Computed values

With HSE06, we obtain for trigonal GaNaCs2Cl6 (P-3m1) a calculated band-gap energy of 4.81 eV.